Within MACE-MPA-0 (machine-learned potential), TiMnRu2 (#123) is found to have a volume of 14 Å3/atom.

Sc2IrAg (Immm) was studied in hybrid DFT (HSE06), where its calculated Eg equals 0.0 eV.

Within DFT (r2SCAN), ordered CsSbS0.5Se1.5 (#1) is found to have a volume of 40 Å3/atom.

Within HSE06+D3, InSbS4 (P2/m) is found to have an a-axis length of 6.033 Å, a lattice parameter b of 3.648 Å, a unit-cell parameter c of 6.365 Å, a ρ_calc of 4.325 g/cm^3, an average nearest-neighbour interatomic distance of 2.516 Å and an angle between the a and c axes of the conventional cell of 89.97 °.

Within DFT (PBEsol), MnGaSi (I4/mmm) (-2% biaxial strain in the (001) plane) is found to have a volume of 13 Å3/atom.

Within HISS, ordered InP0.5Sb0.5 (#8) is found to have a calculated Eg of 0.9 eV.

Within DFT (PBEsol), ordered CsCuTe0.75Se0.25 (#8) is found to have a volume of 39 Å3/atom.

Within r2SCAN+D3(BJ)-ATM, Mo6CuAg (Pm-3) is found to have a near-Fermi-level density of states (DOS, window half-width ≈ 0.2 eV) of 0.781 states/eV per atom.

Ru2CoCu (R-3m) was studied in DFT (r2SCAN) (remark: doubtful), where its net magnetic moment μ equals 0.5 μB per atom.

Within vdW-DF3-opt2, PbSn2Te2Se (#5) (remark: doubtful: it includes the strain energy of another functional's geometry) is found to have an E_form of -0.4 eV/atom.

Within HSE06+D3(BJ), BaBi2O4 (C2/m) (at 3 GPa) (remark: without LO-TO splitting) is found to have an ω_max(Γ) of 690 cm^-1.

BaYAgSSe2 (#63) was studied in DFT (PBEsol), where its directionally averaged hole effective mass (harmonic mean) equals 0.391 m₀, its VRH shear modulus G equals 31.50 GPa, its E_VRH equals 79.09 GPa, its νH equals 0.256 and its aggregate compressional wave velocity VP equals 4.050 km s⁻¹.